Calculated properties

Crystal  Space group  System  Method  Remark  Result
tetragonal TiPtNiCd  I-4m2, #119  on the lattice of TiPtNiZn  DFT-r2SCAN  -  mean distance to the nearest neighbour 2.654 Å; mean distance from the Cd site to its 12 nearest neighbours 2.678 Å
rhombohedral InSbF₆  R-3, #148  on the lattice of InAsF6  DFT-HSE06  -  mean distance to the nearest neighbour 2.031 Å; mean distance from the Sb site to its 6 nearest neighbours 1.898 Å
BaCa2Zn11  Immm  +2.25% shear strain between [001] and [100]  DFT-r2SCAN  -  mean distance to the nearest neighbour 2.704 Å; shortest distance from Zn to its first shell of neighbours 2.563 Å; longest distance from Zn to its first shell of neighbours 3.139 Å
orthorhombic Hf₄Fe₄Cu₂Rh₂AlIn₃  Fmm2, #42  +1% biaxial strain in the (001) plane, other dimensions held  DFT-PBEsol  -  mean distance to the nearest neighbour 2.650 Å; shortest distance from Al to its first shell of neighbours 2.583 Å; longest distance from Al to its first shell of neighbours 2.651 Å
monoclinic Co₂Pt₅Ni₃  C2/m, #12  +1.6% biaxial strain in the (001) plane, other dimensions held  DFT-PBEsol  -  mean distance to the nearest neighbour 2.611 Å; shortest distance from Pt to its first shell of neighbours 2.608 Å; longest distance from Pt to its first shell of neighbours 2.703 Å
Nb2SeS  Cm  +2% biaxial strain in the (001) plane, other dimensions held  DFT-r2SCAN  -  mean distance to the nearest neighbour 2.573 Å; shortest distance from Se to its first shell of neighbours 2.586 Å; longest distance from Se to its first shell of neighbours 2.751 Å
orthorhombic Ti₂WSn  Cmcm, #63  +2.25% shear strain between [010] and [001]  DFT-r2SCAN  -  mean distance to the nearest neighbour 2.740 Å; shortest distance from Sn to its first shell of neighbours 2.759 Å; longest distance from Sn to its first shell of neighbours 3.156 Å
rhombohedral Lu₄ZrSn₃O₁₄  R-3m, #166  on the lattice of Lu4Sn3GeO14  DFT-HSE06  -  mean distance to the nearest neighbour 2.072 Å; mean distance from the Zr site to its 6 nearest neighbours 2.053 Å
orthorhombic silver thiophosphate (Ag₃PS₄)  Pmn2₁, #31  +2.25% shear strain between [001] and [010]  DFT-HSE06  -  mean distance to the nearest neighbour 2.234 Å; shortest distance from P to its first shell of neighbours 2.038 Å; longest distance from P to its first shell of neighbours 2.057 Å
monoclinic strontium aluminum niobate (Sr₂AlNbO₆)  C2/m, #12  on the lattice of Sr2TiNbO6  DFT-PBEsol  -  mean distance to the nearest neighbour 2.113 Å; mean distance from the Al site to its 6 nearest neighbours 1.951 Å
CoNi4Ru2Al4  P3m1  +2.25% shear strain between [11-20] and [1-100]  DFT-PBEsol  -  mean distance to the nearest neighbour 2.403 Å; shortest distance from Ni to its first shell of neighbours 2.418 Å; longest distance from Ni to its first shell of neighbours 2.917 Å
tetragonal RbMnSb  P4/nmm, #129  on the lattice of RbMnAs  rev-vdW-DF2  doubtful: this method may have relaxed the cell to another structure than the given one  mean distance to the nearest neighbour 2.925 Å; mean distance from the Sb site to its 4 nearest neighbours 2.649 Å